Calculated properties

* ZrCuTlTe2S in Cmcm, #63: r2SCAN+rVV10 states at the Fermi level per eV per atom of its element (S 3p) 0.008
* TiRhPdAl in I-4m2: r2SCAN meta-GGA field gradient Vzz (Ti) -0.02 ×10²¹ V/m², field gradient Vzz (Rh) -3.94 ×10²¹ V/m², field gradient's asymmetry (Rh) 0.00, field gradient Vzz (Pd) -1.61 ×10²¹ V/m², field gradient's asymmetry (Pd) 0.00, quadrupole coupling size (Pd) 25.7 MHz
* Rh4TiLa2Ge3 in P-4m2, #115: r2SCAN meta-GGA interband ε2 (0.5 eV) 55, interband ε2 (0.75 eV) 45, interband ε2 (1 eV) 32, interband ε2 (1.25 eV) 27, interband ε2 (1.5 eV) 16, interband ε2 (2 eV) 19
* Heusler InAg2Nd: r2SCAN meta-GGA elastic constant (C11) 101 GPa, elastic constant (C12) 68.4 GPa, elastic constant (C44) 32.8 GPa
* MnAg2LiCl6 in P1, #1: r2SCAN+U site moments (Mn) 4.40 μB
* Au4Ag2Pd5 in P-1, #2: r2SCAN meta-GGA states at Fermi level with spin-orbit coupling 0.35 per eV per atom
* Mn3Ta in R-3m, #166: r2SCAN meta-GGA mean Bader charge (Ta) 0.77 e, mean Bader charge (Mn) -0.26 e
* HfTi3C2S2 in P3m1: r2SCAN meta-GGA field gradient Vzz (Hf) 2.67 ×10²¹ V/m², field gradient's asymmetry (Hf) 0.00, quadrupole coupling size (Hf) 217 MHz, highest NQR line (Hf) 46.6 MHz
* Pa2TlRb3Se6 in C2/m, #12: HSE06 hybrid DFT theoretical band gap 1.95 eV
* PdNiCaAs2 in I-4m2, #119: r2SCAN meta-GGA interband ε2 (0.5 eV) 45, interband ε2 (0.75 eV) 23, interband ε2 (1 eV) 14, interband ε2 (1.25 eV) 12, interband ε2 (1.5 eV) 17, interband ε2 (2 eV) 10
* Cu2Pd8Ge in C2/m, #12: r2SCAN meta-GGA volume 14.3 Å³/atom
* GaCaSi in P-6m2, #187: r2SCAN meta-GGA quadrupole coupling size (Ga) 7.16 MHz, highest NQR line (Ga) 3.58 MHz, field gradient Vzz (Si) -1.20 ×10²¹ V/m², field gradient's asymmetry (Si) 0.00